First-principles data

With r2SCAN, we obtain for ZrTiMn2 (P4/mmm) a V/N of 16.9 Å³/atom.